- SnGe5(010) slab (P21/m, no. 11), 8.2-Å-thick slab passivated with hydrogen: SevenNet-0 (machine-learned potential) surface energy γ relative to the bulk crystal and gas-phase H2 0.092 J/m²
- Ge3Si2C(100) slab (I-4m2, no. 119), 5.5-Å-thick slab passivated with hydrogen: DFT-PBEsol surface energy γ relative to the bulk crystal and gas-phase H2 -0.153 J/m²
- SnSiGe2(010) slab (Pmc21, no. 26), 14.2-Å-thick slab passivated with hydrogen: LAK (remark: doubtful: it includes the strain energy of another functional's geometry) surface energy γ relative to the bulk crystal and gas-phase H2 0.322 J/m²
- SiGe(010) slab (Cm, no. 8), 7.9-Å-thick slab passivated with hydrogen: DFT (LDA) (remark: doubtful: it includes the strain energy of another functional's geometry) surface energy γ relative to the bulk crystal and gas-phase H2 0.203 J/m²
- Sn2GeSi(010) slab (P21/m, no. 11), 4.3-Å-thick slab passivated with hydrogen: DFT-PBEsol surface energy γ relative to the bulk crystal and gas-phase H2 0.348 J/m²
- Sn3Ge2Si(100) slab (I-4m2, no. 119), 8.6-Å-thick slab passivated with hydrogen: PBEsol+D3 (remark: doubtful: it includes the strain energy of another functional's geometry) surface energy γ relative to the bulk crystal and gas-phase H2 0.481 J/m²
- silicon (Si) (C2/m, no. 12), (001) surface plane, 12.5-Å-thick slab passivated with hydrogen: PET-MAD-S 1.6 (machine-learned potential) surface energy γ relative to the bulk crystal and gas-phase H2 0.164 J/m²
- SiSn (Fmmm), (001) surface, 11.0 Å film, hydrogen-capped: r2SCAN+SOC (remark: doubtful: it includes the strain energy of another functional's geometry) surface energy γ relative to the bulk crystal and gas-phase H2 0.819 J/m²
- SnGe4 (I41/a), (100) surface, 9.2 Å film, hydrogen-capped: DFT (LDA) (remark: doubtful: it includes the strain energy of another functional's geometry) surface energy γ relative to the bulk crystal and gas-phase H2 0.184 J/m²